DFT results

A neutral sulfur monovacancy (site 5 of 5) in W3VS5Se3 (P3m1) (vs. pure elements, 36 atoms/cell) was studied in rVV10, where its defect formation energy equals 3.40 eV.
The (100) face of RuCo2CuAl4 (I4/mmm) (7.9 Å thick film) was studied in HSE03, where its calculated band gap equals 0.00 eV.
When Cr2N (P-31m) is measured, a = 4.759, c = 4.438 Å (hexagonal close-packed, N superlattice, Cr-rich end of homogeneity range). Within DFT (PBEsol), hexagonal chromium heminitride is found to have a unit-cell edge length a of 4.720 Å and a lattice parameter c of 4.356 Å.
A neutral zirconium monovacancy in ordered Hf0.75Zr0.25C (P4/mmm) (vs. pure elements, 32 atoms/cell) was studied in HSE06 hybrid DFT (remark: doubtful: it includes the strain energy of another functional's geometry), where its defect formation energy equals 10.44 eV.
A potassium-on-strontium substitution in distrontium stannate (Sr2SnO4) (Cmce) (substituted fraction x = 1/8) was studied in r2SCAN meta-GGA, where its M_tot per cell equals 1 μB and its maximum local spin moment equals 0.564 μB.
Within HSE06 hybrid DFT, the (010) face of Sc2Ni2Zn (Immm) (10.2 Å thick film) (remark: doubtful: it includes the strain energy of another functional's geometry) is found to have a γ_surf of 1.76 J/m2.
A freestanding sheet of copper sulphate (CuSO4) (P2_1/m) (layer count 1) was studied in HISS (remark: not the ground state), where its maximum local spin moment equals 0.789 μB.
Ga substituting for Al in ScAu2Al (Fm-3m) (1 in 8) was studied in HSE06 hybrid DFT (remark: doubtful: it includes the strain energy of another functional's geometry), where its energy of substitution equals 0.31 eV.
The (100) face of Y3Co (Pnma) (10.3 Å thick film) was studied in HSE06 hybrid DFT, where its mean density of states in a window of roughly ±0.2 eV centred on EF equals 0.722 states/eV per atom.
Within r2SCAN meta-GGA, Mn2Zr2CGe2 (I4/mmm) is found to have a unit-cell edge length a of 3.947 Å and a lattice parameter c of 14.01 Å.
Within optB88-vdW, a neutral tin monovacancy (site 1 of 2) in TaTi2Sn2Se10 (P3m1) (45-atom supercell) is found to have a mean density of states in a window of roughly ±0.4 eV centred on EF of 0.531 states/eV per atom.
A neutral Hf vacancy in HfFe4Al (F-43m) (24-atom cell) was studied in WC, where its mean density of states in a window of roughly ±0.4 eV centred on EF equals 0.893 states/eV per atom, its degree of spin polarisation around EF equals 0.06 %, its M_tot per cell equals 24.01 μB and its maximum local spin moment equals 1.614 μB.
A slab model of the (100) surface of ScHfIr2 (approximately 9 Å thick, {110} in cubic notation, with platinum replacing the outermost iridium) was studied in MS1, where its mean density of states in a window of roughly ±0.2 eV centred on EF equals 0.503 states/eV per atom.
Within HSE06 hybrid DFT, F substituting for O (site 2 of 4) in Ti3SnO8 (P2) (1 in 32) is found to have an energy of substitution of 0.13 eV.
Within DFT (PBEsol), Hf4ZnSnN2 (P-6m2) is found to have a mean density of states in a window of roughly ±0.4 eV centred on EF of 0.355 states/eV per atom.
The (010) surface of K2PdF3Br (Amm2) (14.8 Å film) was studied in HISS+SOC, where its ionisation energy equals 6.06 eV.
Neutral tin on the niobium site (site 1 of 2) in Nb4ZnSnC2 (P-6m2) (vs. pure elements, 32 atoms/cell) was studied in PET-OMAD-S (machine-learned potential), where its defect formation energy equals 3.99 eV.
Neutral ruthenium on the aluminum site (next to 5 Al, 5 Cu and 1 Ru) in RuCu4Al5 (Cm) (30-atom supercell) was studied in r2SCAN meta-GGA, where its mean density of states in a window of roughly ±0.4 eV centred on EF equals 0.377 states/eV per atom.
A cobalt-on-nickel substitution in ordered Hf0.5Ti0.5Ni2 (F-43m) (substituted fraction x = 1/16) was studied in r2SCAN+rVV10, where its mean density of states in a window of roughly ±0.4 eV centred on EF equals 0.979 states/eV per atom.
The (110) face of MgLaNiAl (Cmc2_1) (7.9 Å thick film) was studied in r2SCAN meta-GGA, where its mean density of states in a window of roughly ±0.2 eV centred on EF equals 0.693 states/eV per atom.
The (110) face of TiV2Mo (F-43m) (8.6 Å thick film) was studied in r2SCAN meta-GGA, where its calculated band gap equals 0.00 eV.
Within optPBE-vdW, LaZn2GeN (Cmcm) is found to have an E_form of -0.58 eV/atom.
Within HSE06 hybrid DFT, Zn2Sn2NAs3 (C2) is found to have a calculated widest gap in the density of states around EF of 0.359 eV and a calculated E_LUMO − E_HOMO of 0.359 eV.
The (110) surface of ZrTi2Nb2N5 (I4mm) (4.4 Å film) was studied in HSEsol (remark: doubtful: it includes the strain energy of another functional's geometry), where its γ_surf equals 1.57 J/m2.